Computed values

With HSE03, we obtain for TiSiO4 (Cmmm) a theoretical energy gap of 2.31 eV.
Calculations on SiGe (P-3m1) (-1.2% biaxial strain in the (0001) plane) with HSE06 yield a theoretical energy gap of 0.75 eV. As measured, Si0.5Ge0.5 (alloy, amorphous) has an optical gap of 1.43 eV (film, hydrogenated a-Si,Ge:H, about 50 at.% Ge, magnetron sputtered, Tauc plot).
Calculations on CuSbSe2 (R3m) (at 2 GPa) with PBE yield a theoretical energy gap of 0.00 eV. In the lab, CuSbSe2 (Pnma) at ambient pressure shows a band gap of 1.09 eV.
With PBE, we obtain for ZrLu2Ba (P-6m2) a theoretical energy gap of 0.00 eV.
With HSE03, we obtain for InAs (Pmmn) a theoretical energy gap of 0.00 eV. As measured, InAs (phase not stated) has a band gap of 0.36 eV (direct, approximate value).
With HSEsol, we obtain for Ti2ZrPb3O9 (Pmm2) (-1% biaxial strain parallel to (001)) a theoretical energy gap of 3.32 eV.
With LAK, we obtain for PbSi3C2Ge2 (Pm) (+2% uniaxial strain along [001]) a theoretical energy gap of 0.00 eV.
With HSE06, we obtain for BiSb3SeTe5 (Cm) (-1.5% biaxial strain parallel to (100)) (remark: doubtful: the step to a band edge, which was taken from another method's bands, may not hold here) a theoretical energy gap of 0.00 eV.
Calculations on Al2YN3 (P-3m1) with HSEsol yield a theoretical energy gap of 1.62 eV.
Calculations on Mo2CrTaP4 (Pmm2) with LDA yield a theoretical energy gap of 0.00 eV.
Calculations on BiNbLi2O6 (R3) with HSE06@PBE yield a theoretical energy gap of 2.90 eV.
Calculations on CrNb3O8 (Immm) with PBE yield a theoretical energy gap of 0.00 eV.
With LDA, we obtain for AgNaSe (P4/nmm) (-1.5% biaxial strain parallel to (001)) a theoretical energy gap of 0.00 eV.
Calculations on a sheet of Bi2Sb2Se3TeS2 with HSE06@PBE yield a theoretical energy gap of 1.04 eV.
With PBE, we obtain for Zn6S5Te (Cm) (uniaxial [100] strain of +2%, laterally clamped) a theoretical energy gap of 0.63 eV.
With GW (G0W0@PBE), we obtain for Ga3InS4 (P3m1) a theoretical energy gap of 2.21 eV.
Calculations on TiSi2C3 (I-4m2) (-2% biaxial strain parallel to (001)) with HSEsol yield a theoretical energy gap of 1.49 eV.
With LAK, we obtain for vacancy-ordered double perovskite TiRb2Cl6 a theoretical energy gap of 2.65 eV.
With PBE+D2, we obtain for fcc Fe (Fm-3m) a theoretical energy gap of 0.00 eV. When it is measured, the band gap is 0 eV (gamma, metallic, no gap).
With HSE06@PBE, we obtain for In2GaP2As (P3m1) a theoretical energy gap of 1.23 eV.
With PBE, we obtain for Zn2Mg3O5 (C2/m) (-1.6% biaxial strain parallel to (001)) a theoretical energy gap of 2.42 eV.
Calculations on TaScO4 (Pc) (-1% biaxial strain parallel to (010)) with r2SCAN yield a theoretical energy gap of 3.56 eV.
Calculations on GaBP2 (P-4m2) (P = 5 GPa) with GW (G0W0@PBE) yield a theoretical energy gap of 0.97 eV.
With SCAN, we obtain for Hg2BiCl (R3m) a theoretical energy gap of 0.00 eV.